Simulation summary

MnCu2 (space group Pnma, orthorhombic), uniaxial [100] strain of +4.5%; SevenNet-0 (machine-learned potential) (remark: doubtful: it relaxed to a cell whose proportions differ from the given one's by over 8%); strain energy 5.569 meV atom⁻¹; longitudinal stress in uniaxial tension (+) or compression (−) 2.729 GPa
YInN2 (space group C2/m, monoclinic), uniaxial [100] strain of +2%; MACE-MPA-0 (machine-learned potential); V/N 14 Å³ per atom
Mn2Fe2Co (space group Cm, monoclinic), (001) biaxial strain, ε = +2.4%; SevenNet-l3i5 (machine-learned potential); strain energy 4.840 meV atom⁻¹; mean biaxial stress (tension positive) 2.331 GPa
rutile (titanium dioxide); HSE06; calculated lowest direct band-gap energy E_dir 3.312 eV [measured: smallest direct gap = 3.2 eV (rutile)]
HfCo5NiGe6 (space group Cmm2, orthorhombic), +2.25% axial strain along [100] at fixed cross-section; PBEsol; density of states N(E) averaged over approximately EF ± 0.4 eV 0.727 states/eV per atom; spin polarization near the Fermi level 1.76 %; largest single-site spin moment (m_max) 0.214 μB; strain energy 5.722 meV atom⁻¹; longitudinal stress in uniaxial tension (+) or compression (−) 6.410 GPa
Sn2CSi5 (space group Cmm2, orthorhombic), uniaxial [010] strain of -0.75%; revPBE+D3(BJ); calculated band gap 0.0 eV
TiNbGeSi3 (space group C2, monoclinic); PBEsol; lattice parameter a 4.824 Å; cell parameter along the b axis 8.333 Å; unit-cell edge length c 4.945 Å; crystal density 5.691 g/cm3; mean nearest-neighbor separation 2.556 Å; interaxial angle β in the conventional cell 119.1 deg
fluorite-type CoSi2 (space group Fm-3m), -3% uniaxial strain along [111]; r²SCAN (remark: without LO-TO splitting); highest optical phonon frequency at Γ 371 1/cm
Mg5ZnS5Se (space group P2, monoclinic); PBEsol; crystal density 2.620 g/cm3; mean nearest-neighbor separation 2.411 Å; lattice parameter a 5.651 Å; cell parameter along the b axis 5.647 Å; unit-cell edge length c 8.920 Å; interaxial angle β in the conventional cell 108.4 deg
WMoSe2Te2 (space group P3m1, trigonal), uniaxial [11-20] strain of -0.75%; GW (G0W0 from PBE); calculated band gap 0.9 eV
alpha-tantalum hemicarbide (space group P-3m1, trigonal), -1.5% biaxial (0001) strain at constant perpendicular cell length; PBEsol; calculated band gap 0.0 eV [measured: unstrained Ta2C (P-3m1): band gap = 0 eV (a metal, no gap)]
Ga4Al2PAs5 (space group Cm, monoclinic), (100) biaxial strain, ε = +1.5%; r²SCAN; average electron effective mass 0.11 m_e
KNaTiO3 (space group C2/c), +3% uniaxial strain along [010], other dimensions held; PBE (remark: doubtful); orientationally averaged effective hole mass (harmonic average) 2.696 m_e
α-AgF2 (space group Pbca), +3% biaxial strain in the (001) plane, other dimensions held; r2SCAN+D3(BJ); mean nearest-neighbor separation 2.095 Å; smallest first-neighbour distance of silver 2.095 Å; longest Ag–X distance (X = first-shell neighbor) 2.108 Å
ScGaAlInO6 (space group R3, rhombohedral), uniaxial [0001] strain of +1.5%; SCAN; calculated lowest direct band-gap energy E_dir 3.927 eV
Cu12Sn3Sb (space group Pmm2, orthorhombic), (001) biaxial strain, ε = -0.75%; r²SCAN; lattice parameter a 5.412 Å; cell parameter along the b axis 8.455 Å; unit-cell edge length c 4.934 Å; crystal density 9.122 g/cm3; mean nearest-neighbor separation 2.606 Å; smallest first-neighbour distance of copper 2.569 Å